DFT-r2SCAN run on Bi₆IrO₁₂ in #146 finished: volumetric mass density = 8.49 g/cc, cohesion energy = 3.80 eV atom⁻¹, DOS(E_F) = 0.226 per eV per atom
DFT-r2SCAN run on Ti₇MnAl₂₄ in #123 finished: volumetric mass density = 3.48 g/cc, decomposition energy (negative if stable) = 5 meV per atom, cohesion energy = 4.23 eV atom⁻¹, DOS(E_F) = 0.37 per eV per atom
DFT-r2SCAN run on Zr₄IrSi₄ in #12 finished: volumetric mass density = 7.14 g/cc, decomposition energy (negative if stable) = 31 meV per atom, cohesion energy = 6.42 eV atom⁻¹, DOS(E_F) = 0.51 per eV per atom
DFT-r2SCAN run on PdHfO₄ in #10 finished: volumetric mass density = 8.38 g/cc, decomposition energy (negative if stable) = 37 meV per atom, cohesion energy = 5.73 eV atom⁻¹
DFT-r2SCAN run on Ti₄BeB₂ in #14 finished: volumetric mass density = 4.28 g/cc, decomposition energy (negative if stable) = 104 meV per atom, cohesion energy = 5.45 eV atom⁻¹, DOS(E_F) = 0.80 per eV per atom
DFT-r2SCAN run on BaCrMoTe₄ in #1 finished: volumetric mass density = 5.82 g/cc, decomposition energy (negative if stable) = 82 meV per atom, cohesion energy = 3.69 eV atom⁻¹, DOS(E_F) = 0.24 per eV per atom
DFT-r2SCAN run on Ge₂B₂O₇ in #2 finished: volumetric mass density = 4.67 g/cc, cohesion energy = 5.68 eV atom⁻¹
vdW-DF-cx run on KSbTe₂ in #15 finished: volumetric mass density = 4.52 g/cc, decomposition energy (negative if stable) = 54 meV per atom
SCAN run on K₂NaZrSeBrF₄ in #107 finished: volumetric mass density = 3.27 g/cc
DFT-r2SCAN run on SrCaSi2F12 in P-42m finished: volumetric mass density = 3.59 g/cc, decomposition energy (negative if stable) = 32 meV per atom, cohesion energy = 5.21 eV atom⁻¹
DFT-r2SCAN run on CdNiO₂ in #166 finished: volumetric mass density = 7.71 g/cc, decomposition energy (negative if stable) = 75 meV per atom, cohesion energy = 3.99 eV atom⁻¹
r2SCAN+rVV10 run on Mg₂VSe₄F in #58 finished: volumetric mass density = 3.62 g/cc, decomposition energy (negative if stable) = 237 meV per atom, cohesion energy = 3.90 eV atom⁻¹
r2SCAN+rVV10 run on SbO(AsO₄) in #15 finished: volumetric mass density = 4.97 g/cc, decomposition energy (negative if stable) = -51 meV per atom, cohesion energy = 4.30 eV atom⁻¹
r2SCAN+rVV10 run on ZrWTe₄ in #12 finished: volumetric mass density = 7.59 g/cc, decomposition energy (negative if stable) = 100 meV per atom, cohesion energy = 4.55 eV atom⁻¹, DOS(E_F) = 0.28 per eV per atom
DFT-r2SCAN run on Zn₂HfO₄ in #91 finished: volumetric mass density = 7.56 g/cc, cohesion energy = 5.44 eV atom⁻¹
DFT-r2SCAN run on NaRhF₄ in #52 finished: volumetric mass density = 4.15 g/cc, decomposition energy (negative if stable) = 42 meV per atom, cohesion energy = 3.87 eV atom⁻¹